DFT results

Task: estimate the HSE06 result for YSc4InN6 (space group Pm).
Answer: average distance from Sc to its 6 nearest neighbors 2.266 Å and average distance from Y to its 6 nearest neighbors 2.354 Å

Task: estimate the HSE06 result for Y2ScAlO6 (space group C2/m, No. 12).
Answer: average distance from Sc to its 6 nearest neighbors 2.070 Å and average distance from Al to its 6 nearest neighbors 1.911 Å